DFT results

r2SCAN+U predicts that BaNpO3 (space group Pm-3m) has a mean Ba Bader volume of 25.6 Å³, a mean Np Bader volume of 15.8 Å³ and a mean O Bader volume of 15.4 Å³.

r2SCAN+U predicts that Ti2O2(PO4) (space group C2/m) has an E above hull of 168 meV per atom and a crystal density of 2.14 g/cc.

r²SCAN predicts that Pd3Cd (space group I4/mmm) has a ħω_p of 4.63 eV, an rms electron group velocity at E_F of 4.86 ×10⁵ m/s, a ρ_0 × λ of 13.1 ×10⁻¹⁶ Ω m², a lowest plasma frequency ω_p of 4.26 eV, a maximum Drude plasma frequency of 4.81 eV and a ρλ product along the best axis of 11.9 ×10⁻¹⁶ Ω m².

r2SCAN + SOC predicts that MgCd3Br8 (space group R-3m) has an electronic band gap at the r2SCAN+SOC level of 3.48 eV.

r²SCAN gives Ti2Pd6Pt (space group C2/m) an imaginary dielectric function ε_2 (interband only) at 3 eV of 22 and an imaginary dielectric function ε_2 (interband only) at 5 eV of 5.7.

r²SCAN predicts that CaZn2(OH)6·2H2O (space group P21/c) has a mean net atomic charge of Ca from Bader analysis of 1.65 e, a mean net atomic charge of Zn from Bader analysis of 1.32 e, a mean net atomic charge of O from Bader analysis of -1.30 e and a mean net atomic charge of H from Bader analysis of 0.61 e.

r²SCAN gives K3CuPd2F9 (space group C2/m) a total magnetic moment per atom of 0.0 μB per atom.

r2SCAN+rVV10 gives Ag2HgSnTeSe3 (space group Cm) a modulus of elasticity in shear of 11.7 GPa, a Young's modulus E of 31.8 GPa, a Poisson ratio of 0.37, a crystal density of 6.47 g/cc, a modulus of hydrostatic compression of 38.8 GPa and an elastic anisotropy index Aᵁ of 1.3.